crystal, case, method, remark, result
SiHF* dissociation to SiF* + H* at the (321) surface of molybdenum, -, harmonic transition-state theory on r²SCAN+rVV10//rev-vdW-DF2, the same calculation in rev-vdW-DF2 missed its lab check on barriers, "log10 of the forward rate constant in s⁻¹ (200 °C) 13.0; log10 of the forward rate constant in s⁻¹ (300 °C) 13.1; log10 of the forward rate constant in s⁻¹ (400 °C) 13.1; log10 of the backward rate constant in s⁻¹ (300 °C, per site at unit coverages) 8.4"
reaction RuCp2* → Ru(cyclo[CCHCHCHCH])(Cp)* + H* on Ru(0001) precovered with 1.3 (Cp) per nm², surface cell area 1.59 nm², harmonic transition-state theory on RPBE//rev-vdW-DF2, "may be too fast, as any rise to the separated fragments isn't counted; the reactant is unbound in this method, so this means little", log10 of the forward rate constant in s⁻¹ (200 °C) 6.5; log10 of the forward rate constant in s⁻¹ (300 °C) 7.6; log10 of the forward rate constant in s⁻¹ (400 °C) 8.4